Computed values

[Fe(C2H6O2)(H2O)4]³⁺ complex in water, octahedral, sextet, ligand bound by 2 alcohol OH, protonated at coordinated alcohol O ×2; ligand, in any protonation state: ethylene glycol by ωB97M-V/SMD//B3LYP-D4 with no outer waters → HOMO energy -12.019 eV, LUMO energy (may be a diffuse state) -2.705 eV, continuum solvation energy -1882.7 kJ/mol, dipole moment (about the center of mass) 5.00 D
amorphous indium-gallium oxide (3:1 In:Ga), O atom (bonded to 4 In at 2.06 to 2.54 Å), defect-free, quenched sample 3 by r²SCAN (remark: such values missed their lab check; a learned potential made the glass) → quadrupole coupling C_Q of ¹⁷O 1.88 MHz, field-gradient asymmetry η 0.22
Si dangling bond (two Si and one O back bonds) near the interface of HfO2 on Si(001) with a SiO2 interlayer, 0.6 Å into the Si from interface 1, the upper (001) face of Si against SiO2, total charge 0, reaction: Si• + HF → Si-F + H by RPBE (remark: one path at one site in one model; the released atom ends up bonded, not free; not checked against measurements) → energy of the initial state relative to the neutral dangling bond alone and HF in the gas -0.61 eV, energy of the transition state relative to the neutral dangling bond alone and HF in the gas 1.11 eV, energy of the final state relative to the neutral dangling bond alone and HF in the gas -0.32 eV, reaction energy from separated reactants to separated products 0.29 eV
aluminum at the Σ17 (410)[001] symmetric tilt boundary in face-centered cubic copper, one solute atom per 0.79 nm² by r²SCAN (remark: only its sign was checked against measurements) → Rice-Wang change in the work of separation per solute atom (negative if embrittling) (solute left where the cleavage finds it) 0.09 eV, change in the work of separation per area (solute left where the cleavage finds it) 0.02 J/m²
restructured amorphous SiO2 surface bearing free OH groups following uptake of 5.5 HF per nm², 1.45 nm² cell by r2SCAN+rVV10 (remark: a rebuilt layer, which a real surface needn't reach; from a provisional projection; one patch of a glass that a learned potential made) → mean H-O ICOHP (added H bonded to 1 O) -9.16 eV, mean H-O bond order ICOBI (added H bonded to 1 O) 0.75
aqueous equilibrium C6H6O7²⁻ ⇌ C6H5O7³⁻ + H⁺, ligand, in any protonation state: citrate by PBE0-D3(BJ)/SMD//B3LYP-D4 with 12 explicit outer waters (remark: the method's mean absolute error on like measurements is 1.6 log units) → pKa at 25 °C 6.7
CF2 on the diamond (100) (2×1) reconstructed surface with each dimer atom capped by one H, coverage 0.99 per nm², intact by r2SCAN+rVV10 → deformation energy of the surface 0.00 eV, deformation energy of the adsorbate 0.00 eV, interaction energy of the deformed adsorbate and surface -0.19 eV, nonlocal dispersion term of the adsorption energy -0.13 eV, zero-point energy change on adsorption 0.02 eV, highest harmonic wavenumber of the adsorbate 1188 cm-1
the reaction Mo((CH3)3CN)N* → Mo((CH3)3CN)* + N* on Mo/N-terminated β-Mo2N(001) by rev-vdW-DF2 (remark: this method missed its lab check; the program warned about an electronic state) → activation barrier from the adsorbed reactant 1.06 eV
baddeleyite-type HfO2, C_O-F_i associate, charge 0, spin 1/2, on the O site with 3 Hf at a mean 2.08 Å, about C1 symmetry, nucleus: O with 4 Hf at 2.11 to 2.26 Å, 2.95 Å from the atom with the most spin by HSE (remark: a lower, rearranged state exists) → net p spin on the atom (in its PAW sphere) 0.011 electrons
LiIrAl2 [Fm-3m], r2SCAN structure by PBEsol + Boltzmann transport with a constant mean free path (remark: the same calculation in r2SCAN missed its lab check) → ordinary weak-field Hall coefficient at 295 K (negative if electron-like) 0.429 ×10⁻¹⁰ m³/C
H3O⁺-mediated Si–N hydrolysis in the SiN_x cluster model Si(OH)2F-NHSiH3 in aqueous acid, 3 further explicit waters, etchant at 1 mol/L, associative path by DLPNO-CCSD(T)/CBS//B3LYP-D4 plus ωB97M-V/SMD solvation (remark: this method missed its lab check) → Gibbs energy of the reactant complex relative to the separated reactants (25 °C) 37.8 kJ/mol, Gibbs energy of the first transition state relative to the separated reactants (Si-O forms, 25 °C) 49.7 kJ/mol, Gibbs energy of the first intermediate relative to the separated reactants (adduct, 25 °C) 22.1 kJ/mol, Gibbs energy of the second transition state relative to the separated reactants (H transfer, 25 °C) 27.6 kJ/mol, Gibbs energy of the second intermediate relative to the separated reactants (adduct, 25 °C) 24.2 kJ/mol, Gibbs energy of the third transition state relative to the separated reactants (Si-N breaks, 25 °C) 37.9 kJ/mol
gas-phase oxygen atom transfer reaction RhCl(CO)2 + N2O → RhOCl(CO)2 + N2 by r2SCAN-D4//ωB97X-D3(BJ) (remark: the same calculation in ωB97M-V missed its lab check on activation energies; part of the path wasn't followed, so the barrier may be higher) → transition-state enthalpy at 298 K (relative to the separated reactants, triplet path) 173.6 kJ/mol
Zn-O bond cleavage in Zn(OH)(H2O)2-OIn(OH)2(H2O) (a cluster model for In, Ga, Zn or Sn oxides such as IGZO or ITO) by OH⁻ in aqueous solution, 3 further explicit waters, etchant at 1 mol/L, hydrolysis by r2SCAN-D4/SMD//B3LYP-D4 (remark: this method missed its lab check; the metal has fewer neighbors than in many solids, so may react far more easily than its film; the metal may hold too few waters; ωB97M-V's barriers on metals are below measured ones; forms with a further bridge, which can be much lower, were left out) → Gibbs energy barrier at 25 °C (largest rise from the reactants or any minimum reached first) 50.6 kJ/mol, log10 of the Eyring rate per bond in s⁻¹ (25 °C, 1 mol/L of etchant) 3.9
isolated neutral Mn–As atom pair, lowest electronic state found, spin-unrestricted by scalar-relativistic r2SCAN → net number of unpaired spins (0.6 Å apart) 0.00, net number of unpaired spins (0.7 Å apart) 0.00, net number of unpaired spins (0.8 Å apart) 2, net number of unpaired spins (0.9 Å apart) 2, net number of unpaired spins (1 Å apart) 2, net number of unpaired spins (1.2 Å apart) 2
bcc Ta, point defect Nb_Ta by GGA-PBEsol (remark: this method missed its lab check) → isotropic principal value of the elastic dipole (positive if it expands the crystal) -0.2 eV
N_O defect in a-In-Zn-O (In/Zn = 1/1), at an O site originally bonded to Zn at 1.86 Å, Zn at 1.88 Å, In at 2.07 Å by HISS (remark: a learned potential made the glass; not checked against measurements, and a related check on crystals missed; a single hole may be bound too weakly; one site in one model) → transition level below conduction band (+1/0) 1.48 eV, transition level below conduction band (0/-1) 0.36 eV, transition level above valence band (+1/0) 1.28 eV, transition level above valence band (0/-1) 2.40 eV
amorphous InGaZnO4 of low density (5.24 g/cm³), O atom (bonded to 1 In, 1 Ga and 1 Zn; 3.44 Å from the defect) at an O vacancy holding one H (charge +1; as H on metal; the missing O was bonded to 2 Ga and 2 Zn; nearest metals Ga at 1.8 Å, Ga at 1.9 Å, Zn at 2.6 Å, Zn at 3.3 Å and Zn at 3.6 Å) by HSE06 on r2SCAN geometries (remark: such values missed their lab check; a learned potential made the glass) → quadrupole coupling C_Q of ¹⁷O 4.56 MHz
adsorbed copper cluster of 3 atoms on clean GaAs(110), lowest form found, unreacted with the surface by rev-vdW-DF2 (remark: the same calculation in r2SCAN+rVV10 missed its lab check) → binding energy per atom against isolated adatoms (positive if bound) 0.53 eV, energy per atom relative to the bulk metal 0.99 eV, binding energy per atom against free atoms (positive if bound) 2.61 eV
non-crystalline Ga2O3, Ga atom (bonded to 5 O at 1.87 to 1.96 Å) (the lower in coupling of 2 such), defect-free, quenched sample 3 by r²SCAN (remark: such values missed their lab check; a learned potential made the glass) → quadrupole coupling C_Q of ⁷¹Ga -11.7 MHz, field-gradient asymmetry η 0.55
otherwise H-covered 4H-SiC(0001) with bilayer steps, reaction AlCl3(g) → AlCl2* + Cl* (dissociative adsorption) at two neighbouring atoms of a step's edge (bare C and bare C), 2.62 nm² cell by rev-vdW-DF2//r2SCAN+rVV10 (remark: r2SCAN+rVV10 missed its lab check on barriers; a higher saddle may lie on the way; a spin crossing wasn't calculated; the saddle covers only a later part of the step) → activation barrier (from the start of the path) 0.19 eV, transition-state energy (relative to the separated reactants) -1.77 eV, reverse barrier 0.09 eV
the reaction HCOOH* → HCO* + OH* on Mo(110) precovered with 1.7 PhEt per nm², 1.75 nm² cell, PhEt: ethylbenzene by harmonic transition-state theory on RPBE//rev-vdW-DF2 (remark: the search may have missed a lower arrangement of the layer; any barrier to entering the layer is left out) → log10 of the reaction probability per collision from the gas (300 °C, if the layer doesn't block it) -3.2
Σ19 (32-50) twin boundary in WC-type TaN by GGA-PBEsol (remark: not checked against measurements; a lower structure may exist) → grain boundary energy 2.167 J/m²
amorphous In-Ga-Zn oxide (In:Ga:Zn = 1:1:4), O atom (bonded to 1 Ga and 3 Zn at 1.86 to 2.03 Å), defect-free, quenched sample 3 by LAK on r2SCAN geometries (remark: such values missed their lab check; a learned potential made the glass) → quadrupole coupling C_Q of ¹⁷O -2.55 MHz
amorphous Al2O3/amorphous InGa3Zn2O8 heterostructure, O atom (bonded to 1 Al at 1.84 Å and 2 In at 2.09 to 2.17 Å; 1.9 Å into the amorphous InGa3Zn2O8 from the interface) in a stack by HSE06 ΔSCF (remark: atoms' shifts narrowly missed their lab check; one small model of the interface) → core-level O 1s binding-energy shift (relative to the mean line inside the amorphous InGa3Zn2O8) -0.82 eV
amorphous In-Ga oxide (In:Ga = 1:2), O atom (bonded to 1 In and 2 Ga; to 1 In and 3 Ga without the defect; 3.40 Å from the defect) at interstitial H (charge -1; as a hydroxyl; nearest metals Ga at 2.3 Å, Ga at 2.6 Å, Ga at 2.7 Å, In at 2.8 Å and Ga at 3.1 Å) by r²SCAN (remark: not checked against measurements; a learned potential made the glass; metals trap two of the electrons, and in HSE06 such forms are almost never as stable as charge +1; includes a lasting rearrangement of the glass; without the cell's charged background, about 0.2 eV higher per unit of positive charge; with the core hole its sign may differ) → initial-state O 1s binding-energy shift (relative to its element's mean in the defect-free film) 0.54 eV, initial-state O 1s binding-energy shift (relative to the same atom without the defect) -0.04 eV
Σ21 (4-21)[11-2] symmetric tilt grain boundary in fcc Rh by r²SCAN (remark: this method missed its lab check) → grain boundary energy 1.465 J/m², excess volume per area 0.31 Å
alpha-Al2O3 [R-3c], C on O's site, charge +3, spin 1/2, about C1 symmetry by r2SCAN on HSE06 geometries → net spin on all the Al atoms 0.10 electrons, net spin on all the C atoms 0.61 electrons, net spin on all the O atoms 0.29 electrons
perovskite (SrTiO3)_4 containing 1 substitutional Ba at Sr positions, (111) film at -2% biaxial strain, space group Pm, pseudocubic axes a ≤ b ≤ c by GGA-PBEsol (remark: the same calculation in PBEsol on the r2SCAN+rVV10 structure missed its lab check; for one orientation of the dopants) → optical permittivity along a 6.29, optical permittivity along b 6.28, optical permittivity along c 6.28
phosphosilicate glass (P/Si molar ratio 0.125, simulated as Si32P4O74), reaction Si-O + H2O → Si-OH + H-O of one molecule with one Si-O bond, at one 1.62 Å bond picked as typical, with the attacked Si bonded to 4 O, and the leaving O to 2 Si at an angle of 137° to the bond by PBE0-D3(BJ) on r2SCAN+rVV10 geometries (remark: barely checked against measurements; the glass is a bond-switching model; probably about 0.2 eV too low, to judge by coupled cluster on molecules) → activation barrier (from the molecule's lowest state beside the bond) 1.89 eV
clean (0001) surface of ruthenium, surface Ru atom (bonded to 9 Ru, and to O and C of the adsorbate; level with the adsorbate-free surface's top heavy atom) beside reacted CoCp(CO)2 (split into C6H5CoO (on Ru) and CO (on Ru)), coverage 0.99 per nm² by RPBE ΔSCF on r2SCAN+rVV10 geometries (remark: its lab check passed, but had no case like this; other products may be lower) → core-level Ru 3d5/2 binding energy (from the Fermi level, calibrated to one measured line) 279.89 eV, core-level Ru 3d5/2 binding-energy shift (relative to the substrate's own line) -0.10 eV
rutile MgF2, point defect S_F, with the pure elements as reservoirs by HSE (remark: not checked against measurements) → formation energy with Fermi level at valence band top (charge 0) 7.30 eV, formation energy with Fermi level at valence band top (charge -1) 12.94 eV
isolated neutral F–In atom pair, lowest electronic state found, head-on collision, by centre-of-mass energy by scalar-relativistic r2SCAN (remark: not checked against measurements) → distance of closest approach (at 1 eV) 1.470 Å, distance of closest approach (at 3 eV) 1.426 Å, distance of closest approach (at 10 eV) 1.321 Å, distance of closest approach (at 30 eV) 1.163 Å, distance of closest approach (at 100 eV) 0.924 Å, distance of closest approach (at 300 eV) 0.693 Å